First-principles data

Compound	System	Method	Result
the reactant complex of the gas-phase ligand exchange PtCl2(CO)2 + AlI3 → PtClI(CO)2 + AlClI2	singlet	ωB97X-D3(BJ)	scissile Pt–Cl bond distance 2.36 Å; Mayer bond order for the platinum–chlorine bond that undergoes cleavage in the reaction 0.54; scissile Al–I bond distance 2.50 Å; Mayer bond order for the aluminum–iodine bond that undergoes cleavage in the reaction 0.99; Pt-I internuclear distance for the bond formed in going from reactants to products 3.20 Å; platinum-iodine bond order from Mayer analysis for the bond that the reaction forms 0.22
gas-phase conversion of Pt(CH3)2(CO)2 to Pt(CH3)Cl(CO)2 via protonolysis by HCl with release of CH4	-	ωB97X-D3(BJ)	Pt-Cl distance (new bond, first product) 2.30 Å; MBO of the newly formed Pt–Cl bond in product 1 0.77; q_Hirshfeld(Pt) in product 1 0.30 e; H–C internuclear separation for the new bond in the second-listed product 1.10 Å; Mayer bond order between the newly bonded H and C atoms in the second product 1.00
gaseous PtCl(CO)⁻	singlet, anion of: carbonylchloroplatinum	ωB97X-D3(BJ)	Pt–Cl separation 2.316 Å; Pt–C separation 1.784 Å; ∠C–Pt–Cl 180 deg
gas-phase ligand exchange Pt(CH3)3Cp + SiH2Cl2 → Pt(CH3)2CpCl + SiH2ClCH3	-	ωB97X-D3(BJ)	Pt-Cl distance (new bond, first product) 2.31 Å; MBO of the newly formed Pt–Cl bond in product 1 0.82; q_Hirshfeld(Pt) in product 1 0.49 e; Si–C internuclear separation for the new bond in the second-listed product 1.86 Å; Mayer bond order between the newly bonded Si and C atoms in the second product 1.13; Hirshfeld partial charge q(Si) in the second product 0.35 e